orthorhombic Al2CoCu [Pmn2_1], (100)-oriented surface, 4.1 Å film
functional: DFT-PBEsol
work function: 4.63 eV

AuCu3, film, in (111) orientation,, about 11 Å thick, with Pd for the outermost Cu
functional: DFT-PBEsol
work function: 5.24 eV

monoclinic FeNi6 [C2/m], (100)-oriented surface, 12.4 Å film
functional: DFT-PBE
work function: 4.67 eV

WPtNi [Imm2], (010) surface, 3.8 Å film
functional: DFT-PBE
work function: 5.08 eV

tetragonal C4Nb2TaTi [P4mm], (110)-oriented surface, 8.8 Å film
functional: DFT-PBEsol
work function: 3.69 eV

TaNbW2S8, sheet
functional: DFT-PBE
work function: 5.92 eV

orthorhombic As2BrHf2I [Pmm2], nanosheet, 2 layers
functional: PBE+D3(BJ)
remark: doubtful
work function: 5.09 eV

orthorhombic InSb [Pmmn], (010)-oriented surface, 15.0 Å film
functional: DFT-PBE
work function: 4.32 eV
measured: InSb (zinc blende, F-43m): work function = 4.77 eV

tetragonal AlCu [P4/mmm], (101)-oriented surface, 10.7 Å film
functional: DFT-PBEsol
work function: 4.51 eV

rhombohedral SbScSe2Te [R3m], nanosheet, 3 layers
functional: hybrid DFT (HSE06)
remark: doubtful
work function: 6.31 eV

trigonal C2SiV [P3m1], (11-20)-oriented surface, 4.7 Å film
functional: DFT-PBE
work function: 4.58 eV

TiH2, (111) film, about 8 Å thick
functional: DFT-PBE
work function: 4.15 eV